With DD-PBE0 on HSE06 geometries, we obtain for an Ag$_{\mathrm{In}}$ center in cubic In$_2$O$_3$ (charge +1, spin 1/2, on the In site with 6 O at a mean 2.18 Å, about Ci symmetry, nucleus: In with 6 O at 2.13 to 2.28 Å, 3.37 Å from the atom with the most spin, mean of 2 alike) (remark: the isotropic part lacks core polarization) a ¹¹⁵In isotropic hyperfine constant of -58.0 MHz and a ¹¹⁵In anisotropic HF coupling A$_{aniso}$ (A∥ = A$_{iso}$ + 2A_aniso) of -0.72 MHz.